- Sr2Sb2O2Te3 (C2/m): GGA-PBEsol (remark: doubtful: the gap is so narrow that the bands may be inverted) m$_{e}$* 0.30 mₑ